| compound | case | method | remark | result |
|---|---|---|---|---|
| an O vacancy with 2 La in place of 2 Hf beside it near the interface of orthorhombic HfO2(100) on amorphous SiO2 | 0.3 Å into the orthorhombic HfO2 from interface 1 | r²SCAN | one site in one model; the same calculation in HSE06 missed its lab check | position of the 0/-2 level above the valence-band top of orthorhombic HfO2 3.98 eV |
| O vacancy near the o-HfO2(100)/a-Al2O3 interface | interface 1, depth 4.2 Å into a-Al2O3, 3 aluminum neighbors | HISS | one site in one model; not converged with the cell's size; a lower structure may be missing; the same calculation in HSE06 missed its lab check | position of the +2/0 level above the valence-band top of orthorhombic HfO2 4.39 eV |